NiTiSiO5 (Pnma) / r²SCAN+U / atomic volume: 11.1 Å^3/atom
Bi₂Ge₂Hg (No. 164) / r²SCAN+rVV10 / ρ: 7.80 g/cc / energy relative to competing phases: 203 meV atom⁻¹ / cohesive energy per atom: 2.59 eV per atom / Fermi-level density of states: 0.17 per eV per atom
Bi₂Ni₄S (No. 1) / r²SCAN+rVV10 (remark: the magnetic order is undecided) / largest atomic magnetic moment: 0.84 Bohr magnetons / saturation magnetisation μ_0M_s: 0.15 T / abs((N_↑ − N_↓)/(N_↑ + N_↓)) at EF: 45 % / lowest energy among non-FM spin configurations, referenced to FM: 0.0 meV per magnetic atom
C₂Mo₃ (No. 70), (013) facet / r2SCAN meta-GGA / γ_surf: 1.69 J/m2
FeN₂Si (No. 33) / r2SCAN meta-GGA / atomic volume: 10.3 Å^3/atom
Ga₂O₄SnV (No. 1) / r²SCAN+U+rVV10 / formation energy per atom: -1.87 eV per atom
Ba₄CoS₅ (No. 62) / r2SCAN meta-GGA / formation energy per atom: -1.99 eV per atom
GaHgMn₂ (No. 123), (110) facet / r2SCAN meta-GGA / γ_surf: 0.97 J/m2